Ca2LaRuO6 (P21/c): calculated and measured properties

Néel temperature
- calculated, DFT (r2SCAN): 25 K
- expt.: 11.5 K (double perovskite)